First-principles data

HSE06 predicts that Si3C (Imm2) has a formation enthalpy of 0.5 eV per atom. WC gives SnSi5 (I-4m2) a formation enthalpy of 0.1 eV per atom. MS1 gives PbSiO4 (P222_1) a formation enthalpy of -1.7 eV per atom. vdW-DF-C09 gives GaNbO4 (Cmcm) (remark: doubtful: it includes the strain energy of another functional's geometry) a formation enthalpy of -2.4 eV per atom. r2SCAN predicts that ordered Ba0.5Sr0.5LaAu4 (Immm) has a formation enthalpy of -0.8 eV per atom. HSE06 predicts that VNi2Si3 (P-4m2) has a formation enthalpy of -0.3 eV per atom. r2SCAN predicts that InGa3Al2P6 (P3m1) has a formation enthalpy of -0.5 eV per atom. r2SCAN gives AlSe (R3m) (remark: doubtful: it includes the strain energy of another functional's geometry) a formation enthalpy of -0.8 eV per atom. LDA predicts that KNa2PO3S (Cm) (remark: doubtful: it includes the strain energy of another functional's geometry) has a formation enthalpy of -2.1 eV per atom. optPBE-vdW predicts that ordered In0.2Ga0.6Al0.2As (R3m) has a formation enthalpy of -0.3 eV per atom. r2SCAN gives In4BAs5 (Imm2) a formation enthalpy of -0.2 eV per atom. r2SCAN gives Sr3PN (Cm) a formation enthalpy of -0.9 eV per atom.